Computed values

[PBEsol ΔSCF on r2SCAN+rVV10 geometries] O-precovered Ru(0001) (0.25 ML, hcp sites, 2×2), Cl atom (bonded to 3 Ru of the surface) of reacted SiHCl3 (split into Cl2Si (on O and Ru), H (on Ru) and Cl (on Ru)), coverage 0.99 × 10¹⁴ cm⁻² (remark: not checked against measurements; other products may be lower): core-level Cl 2p3/2 binding-energy shift (relative to Cl bonded to Si in gaseous SiHCl3, after adding the adsorbate-free surface's work function) = -2.49 eV
[HSE06 ΔSCF on r2SCAN+rVV10 geometries] amorphous SiO2 with 4.1 Si-CH3 per nm², Cl atom (bonded to Zr; Cl-Zr 2.41 Å; one of 2 alike) of intact adsorbed ZrCl4, coverage 0.69 per nm² (remark: not checked against measurements; one small patch, and a learned potential made the glass; at best metastable, as a reacted form is lower): core-level Cl 2p3/2 binding-energy shift (relative to Cl bonded to Zr in gaseous ZrCl4) = -2.83 eV
[PBEsol ΔSCF on r2SCAN+rVV10 geometries] Si0.5Ge0.5(100)-(2×1), with one H on each dimer atom, Cl atom (in Cl2Si; bonded to Si; one of 2 alike) of reacted SiCl2 (inserted into a surface Ge-Si bond), coverage 0.82 per nm² (remark: not checked against measurements; one random arrangement of the alloy; other products may be lower): core-level Cl 2p3/2 binding-energy shift (relative to Cl bonded to Si in gaseous SiCl2) = -2.11 eV
[r2SCAN ΔSCF on r2SCAN+rVV10 geometries] hydroxylated hexagonal La2O3(0001), with 10.0 OH per nm², Cl atom (in ClMoO2; bonded to Mo) of the adsorbed product of the step O-H* + MoO2Cl2 → O-MoO2Cl* + HCl, coverage 0.83 per nm² (remark: not checked against measurements; one of several forms of this termination; the surface is metastable, as it has a lower form; the product may have lower forms; a little less sure, as it converged slowly): core-level Cl 2p3/2 binding-energy shift (relative to Cl bonded to Mo in gaseous MoO2Cl2) = -4.20 eV, final-state (screening) part of the Cl 2p3/2 shift (relative to Cl bonded to Mo in gaseous MoO2Cl2) = -1.15 eV
[PBEsol ΔSCF on r2SCAN+rVV10 geometries] a-Al2O3 (7.2 OH/nm²), Cl atom (bonded to In; Cl-In 2.45 Å) of intact adsorbed InCl3, coverage 0.90 × 10¹⁴ cm⁻² (remark: not checked against measurements; one small patch, and a learned potential made the glass; the surface is metastable, as it has a lower form; a bond of the surface opens): core-level Cl 2p3/2 binding-energy shift (relative to Cl bonded to In in gaseous InCl3) = -2.64 eV
[r2SCAN ΔSCF on r2SCAN+rVV10 geometries] bare Al(111), Cl atom (bonded to Al of the surface) of the adsorbed product of the step MoCl4* → MoCl3* + Cl* (earlier: MoCl5 dissociates at its bond to Cl), coverage 0.91 per nm² (remark: not checked against measurements; the product may have lower forms): core-level Cl 2p3/2 binding-energy shift (relative to Cl bonded to H in gaseous HCl, after adding the adsorbate-free surface's work function) = -4.81 eV, initial-state part of the Cl 2p3/2 shift (relative to Cl bonded to H in gaseous HCl, after adding the adsorbate-free surface's work function) = -1.43 eV, final-state (screening) part of the Cl 2p3/2 shift (relative to Cl bonded to H in gaseous HCl, after adding the adsorbate-free surface's work function) = -3.38 eV
[PBEsol ΔSCF on r2SCAN+rVV10 geometries] AlN(0001), with three F for every four top Al atoms, Cl atom (bonded to Hf, and to Al of the surface; one of 2 alike) of intact adsorbed HfCl4, coverage 1.00 per nm² (remark: not checked against measurements; the slab has an unscreened polarization field; a bond of the surface opens): core-level Cl 2p3/2 binding-energy shift (relative to Cl bonded to Hf in gaseous HfCl4) = -0.52 eV
[PBEsol ΔSCF on r2SCAN+rVV10 geometries] bare Mo(110) slab, Cl atom (bonded to 3 Mo of the surface) of the adsorbed product of the step SiH2Cl2 → SiH2Cl* + Cl*, coverage 0.89 × 10¹⁴ cm⁻² (remark: not checked against measurements; the product may have lower forms): core-level Cl 2p3/2 binding-energy shift (relative to Cl bonded to Si in gaseous SiH2Cl2, after adding the adsorbate-free surface's work function) = -2.26 eV
[r2SCAN ΔSCF on r2SCAN+rVV10 geometries] unpassivated silicon (100) in the p(2×2) tilted-dimer structure, Cl atom (bonded to P; one of 3 alike) of intact adsorbed PCl3, coverage 0.85 × 10¹⁴ cm⁻² (remark: not checked against measurements; at best metastable, as a reacted form is lower; less sure, as electrons probably drifted into a level that the hole pulls down): core-level Cl 2p3/2 binding-energy shift (relative to Cl bonded to P in gaseous PCl3) = -1.17 eV, final-state (screening) part of the Cl 2p3/2 shift (relative to Cl bonded to P in gaseous PCl3) = -2.33 eV
[HSE06 ΔSCF on r2SCAN+rVV10 geometries] β-Si3N4(0001) with 6.0 NH2 and 6.0 NH per nm², Cl atom (in Cl3Si; bonded to Si; one of 3 alike) of the adsorbed product of the step N-H* + SiCl4 → N-SiCl3* + HCl, coverage 0.67 per nm² (remark: not checked against measurements; the product may have lower forms): core-level Cl 2p3/2 binding-energy shift (relative to Cl bonded to Si in gaseous SiCl4) = -2.15 eV
[HSE06 ΔSCF on r2SCAN+rVV10 geometries] clean GaAs(110) surface, Cl atom (in Cl3Si; bonded to Si; one of 3 alike) of reacted SiCl4 (split into Cl3Si (on As) and Cl (on Ga)), coverage 0.74 × 10¹⁴ cm⁻² (remark: not checked against measurements; other products may be lower): core-level Cl 2p3/2 binding-energy shift (relative to Cl bonded to Si in gaseous SiCl4) = -1.73 eV
[RPBE ΔSCF on r2SCAN+rVV10 geometries] bare Rh(111) slab, Cl atom (bonded to Si) of intact adsorbed SiCl4, coverage 1.01 × 10¹⁴ cm⁻² (remark: not checked against measurements; at best metastable, as a reacted form is lower; a charge-transfer final state, so the main line may lie higher): core-level Cl 2p3/2 binding-energy shift (relative to Cl bonded to Si in gaseous SiCl4, after adding the adsorbate-free surface's work function) = -1.06 eV
[RPBE ΔSCF on r2SCAN+rVV10 geometries] clean RuAl(110) surface, Cl atom (bonded to Al and 2 Ru of the surface) of reacted TaCl5 (split into Cl4Ta (on Al and Ru) and Cl (on Al and Ru)), coverage 1.00 × 10¹⁴ cm⁻² (remark: not checked against measurements; other products may be lower): core-level Cl 2p3/2 binding-energy shift (relative to Cl bonded to Ta in gaseous TaCl5, the mean over its unlike such atoms, after adding the adsorbate-free surface's work function) = -2.35 eV
[r2SCAN ΔSCF on r2SCAN+rVV10 geometries] hydroxyl-covered monoclinic HfO2(-111) with OH densities of 2.3 nm⁻² (terminal) and 2.3 nm⁻² (bridging), Cl atom (in ClF, which has no bond to the surface; bonded to F) of reacted ClF3 (split into ClF2 (on Hf) and F (on Hf)), coverage 0.76 × 10¹⁴ cm⁻² (remark: not checked against measurements; other products may be lower; less sure, as electrons probably drifted into a level that the hole pulls down): core-level Cl 2p3/2 binding-energy shift (relative to Cl bonded to 3 F in gaseous ClF3) = -7.12 eV, final-state (screening) part of the Cl 2p3/2 shift (relative to Cl bonded to 3 F in gaseous ClF3) = -2.17 eV
[PBEsol ΔSCF on r2SCAN+rVV10 geometries] a-InGaZnO4 (6.9 OH/nm²), Cl atom (bonded to Zr; accepting an H bond from O; Cl-Zr 2.44 Å) of intact adsorbed ZrCl4, coverage 0.86 × 10¹⁴ cm⁻² (remark: not checked against measurements; one small patch, and a learned potential made the glass; the surface is metastable, as it has a lower form; a bond of the surface opens): core-level Cl 2p3/2 binding-energy shift (relative to Cl bonded to Zr in gaseous ZrCl4) = -3.57 eV
[RPBE ΔSCF on r2SCAN+rVV10 geometries] bare Cu(111) slab, Cl atom (in Cl3MoO; bonded to Mo, and to 2 Cu of the surface) of the adsorbed product of the step MoOCl4 → MoOCl3* + Cl*, coverage 1.14 × 10¹⁴ cm⁻² (remark: not checked against measurements; may be in another magnetic state; the product may have lower forms): core-level Cl 2p3/2 binding-energy shift (relative to Cl bonded to Mo in gaseous MoOCl4, after adding the adsorbate-free surface's work function) = -2.60 eV